Task: estimate the PET-OMat-S (machine-learned potential) result for InGa₂Al₃As₆ (space group P3m1) (fixed InGa₂Al₃P₆ cell).
Answer: Hill-averaged shear modulus G_H 30.16 GPa, E_VRH 82.42 GPa, second-order elastic constant C11 143.6 GPa, second-order elastic constant C12 90.05 GPa, second-order elastic constant C13 68.69 GPa and second-order elastic constant C33 182.7 GPa

Task: estimate the PET-OMat-S (machine-learned potential) result for Ni₃Al₃Si (space group R3̄m).
Answer: Hill-averaged shear modulus G_H 77.78 GPa, E_VRH 198.3 GPa, second-order elastic constant C11 271.3 GPa, second-order elastic constant C12 102.7 GPa, second-order elastic constant C13 76.11 GPa and second-order elastic constant C33 271.8 GPa

Task: estimate the DFT (r2SCAN) result for SrAgAs (space group Immm).
Answer: Hill-averaged shear modulus G_H 30.39 GPa, E_VRH 76.40 GPa, relative total energy (P6̄m2 phase taken as zero) 107.3 meV atom⁻¹, ν (Hill average) 0.257, longitudinal sound velocity v_l (polycrystalline) 3.961 km/s and polycrystalline shear wave velocity 2.265 km/s

Task: estimate the PET-OMat-S (machine-learned potential) result for Fe₆Al₂O (space group Fm3̄m) (remark: doubtful: the cell is unstable against strain in DFT).
Answer: Hill-averaged shear modulus G_H 10.55 GPa, E_VRH 30.07 GPa, second-order elastic constant C11 67.51 GPa, second-order elastic constant C12 65.78 GPa, second-order elastic constant C44 31.14 GPa and ν (Hill average) 0.424